DFT results

formula & symmetry & case & method & result \\
\hline
CsSbO2 & C2/c & - & PET-OMat-S (machine-learned potential) & direction-averaged lattice contribution to the thermal conductivity at room temperature 0.925 W/(m·K); average κL at room temperature (isotopically pure) 0.925 W/(m·K) \\
GaBAs2 & P3m1 & -1.2% biaxial strain in the (0001) plane & PET-OMAD-S+D3(BJ) (machine-learned potential) & direction-averaged lattice contribution to the thermal conductivity at room temperature 38.63 W/(m·K); 300 K lattice thermal conductivity (LTC) transverse to the c axis 44.22 W/(m·K); c-axis phonon thermal conductivity κph at room temperature 27.45 W/(m·K); average κL at room temperature (isotopically pure) 39.21 W/(m·K) \\